DFT-PBE run on monoclinic In₃Ga₂AlN₆ (indium gallium aluminum nitride) (Cm, #8), P = 4 GPa finished: first-shell Al bond distance (max.) = 1.989 Å, ΔV/V = -2.584 %
DFT-PBEsol run on orthorhombic InGa₂AlP₄ (indium gallium aluminum phosphide) (Amm2, #38) finished: first-shell Al bond distance (max.) = 2.406 Å
DFT-PBEsol run on monoclinic ScGaAl₂N₄ (scandium gallium aluminum nitride) (Pm, #6), +3% equibiaxial strain in (010) finished: first-shell Al bond distance (max.) = 1.987 Å, (010) out-of-plane strain = -1.890 %
DFT-PBEsol run on MgGaAlO4 (Imma) finished: first-shell Al bond distance (max.) = 1.939 Å
DFT-PBE run on orthorhombic AlNbO₄ (aluminum niobium oxide) (Imm2, #44), +2% equibiaxial strain in (001) finished: first-shell Al bond distance (max.) = 1.985 Å, (001) out-of-plane strain = -3.136 %
DFT-PBE run on orthorhombic Sc₆InAlN₈ (scandium indium aluminum nitride) (Pmmm, #47), ε_[100] = +0.75%, uniaxial finished: first-shell Al bond distance (max.) = 2.189 Å, average transverse strain = -0.154 %
DFT-PBEsol run on TaNbAl6 (Cmmm) finished: first-shell Al bond distance (max.) = 2.866 Å
DFT-PBE run on monoclinic AlIn₅N₄P₂ (Cm, #8), ε_[100] = +3.6%, uniaxial finished: first-shell Al bond distance (max.) = 2.045 Å, average transverse strain = -1.031 %
DFT-PBEsol run on Y3In2Al2GaN8 (Cm), +1.2% uniaxial strain along [100] finished: first-shell Al bond distance (max.) = 2.300 Å, average transverse strain = -0.178 %
DFT-r2SCAN run on monoclinic ScLuAl₂O₆ (scandium lutetium aluminum oxide) (P2₁/c, #14), P = 12 GPa finished: first-shell Al bond distance (max.) = 1.878 Å, ΔV/V = -7.519 %
DFT-PBE run on monoclinic Al-Os compound Al₁₃Os₄ (C2/m, #12), ε_[100] = +1.5%, uniaxial finished: first-shell Al bond distance (max.) = 3.354 Å, average transverse strain = -0.348 %
PBE+D3(BJ) run on orthorhombic Al₂Se₂ClBr (Pmm2, #25), -2.4% equibiaxial strain in (001) finished: first-shell Al bond distance (max.) = 2.537 Å, (001) out-of-plane strain = 2.003 %
DFT-PBE run on orthorhombic W-Al compound W₃Al (Immm, #71), ε_[001] = +3.6%, uniaxial finished: first-shell Al bond distance (max.) = 3.148 Å, average transverse strain = -1.052 %
DFT-r2SCAN run on Ru4IrCu3Al6 (Amm2), +0.5% biaxial strain in the (001) plane finished: first-shell Al bond distance (max.) = 3.208 Å, (001) out-of-plane strain = -0.380 %
DFT-PBEsol run on monoclinic Al₃Ga₃NAs₅ (Pm, #6), ε_[001] = +2.4%, uniaxial finished: first-shell Al bond distance (max.) = 2.444 Å, average transverse strain = -0.692 %
DFT-r2SCAN run on orthorhombic Al₂TaNbO₈ (aluminum tantalum niobium oxide) (Pnc2, #30), +0.75% equibiaxial strain in (100) finished: first-shell Al bond distance (max.) = 1.941 Å, (100) out-of-plane strain = -0.632 %